First-principles data

Q: What does a relaxation time of 10 fs in r2SCAN with spin-orbit coupling give for AuCaSb (F-43m, #216) (temperature: 300, doping: 20)?
A: The peak power factor with electrons at 300 K for 10 fs is 63.3 μW/(cm K²).

Task: estimate the the Bethe-Salpeter equation (on r2SCAN's bands) result for sulvanite-type NbCu3S4.
Answer: binding energy of the lowest singlet exciton by the Bethe-Salpeter equation 0.416 eV, separation of the lowest singlet from the first that isn't dark 79 meV and height of the lowest singlet exciton above the lowest triplet 174.4 meV

Task: estimate the r2SCAN, for the best-conducting or the mean polarisation result for Li2PtP (R3m).
Answer: photon energy at which transitions between bands give an ε2 of 1 for the best-conducting or the mean polarisation 0.79 eV

Task: estimate the r²SCAN result for Al2NiNa (Cmcm, #63) (NSP calculation).
Answer: energy of formation -0.18 eV per atom

Task: estimate the r²SCAN result for BeAuHf (P-62m, #189).
Answer: net moment 0.00 μB per atom

Task: estimate the r²SCAN result for Pt3Ni3NbSc (P63/mmc, #194).
Answer: net moment 0.00 μB per atom

Task: estimate the r2SCAN+rVV10 result for Mo2Nb2O11 (C2, #5).
Answer: static permittivity 26.1

Task: estimate the r²SCAN result for LaBAs2 (I-42d, #122).
Answer: energy of formation -0.61 eV per atom

Q: What does r²SCAN give for NbSc3H8 (I4/mmm, #139)?
A: The net moment is 0.00 μB per atom.

Task: estimate the r²SCAN result for Pb2In2Ba (I4/mmm, #139).
Answer: highest vibration at Γ, without the longitudinal shift 159 cm⁻¹, lowest optical vibration 32 cm⁻¹ and frequency of Ba in step with its own copies 47 cm⁻¹

Task: estimate the the learned potential PET-MAD, at its own relaxed structure and not DFT's result for Zn2SrP4 (I4/mmm, #139).
Answer: volume in a learned potential, at its own relaxed structure 20.69 Å³ per atom, formation energy in a learned potential, at its own relaxed structures -0.322 eV per atom and energy above rivals in a learned potential, at its own relaxed structures 341 meV per atom

Q: What does r²SCAN give for ZrCu2Tl2S4 (C2/m, #12) (temperature: 300)?
A: The share of the heat-carrying phonons' scattering that is by four-phonon collisions at 300 K by the Boltzmann equation in r2SCAN is 23 % and the free path beyond which half of the heat is carried at 300 K by the Boltzmann equation in r2SCAN is 3.7 nm.

Q: What does r²SCAN give for CuPt-ordered Ga2AsP (R3m)?
A: The net moment is 0.00 μB per atom.

Task: estimate the r2SCAN+rVV10 result for CaLiAs (P63/mmc, #194).
Answer: density 3.30 g/cm³, energy above competing phases 27 meV/atom and cohesive energy 3.51 eV/atom

Task: estimate the r²SCAN result for Sn4Ac (Cmmm, #65).
Answer: energy of formation -0.31 eV per atom

Q: What does anisotropic Eliashberg theory in PBEsol give for PdBiSb (P213)?
A: The superconducting temperature by anisotropic Eliashberg theory is 0.2 K.